Simulation summary

## Ca2MgTeS2 (Immm)
optB88-vdW results
remark: doubtful
mean electron mass: 0.47 m_e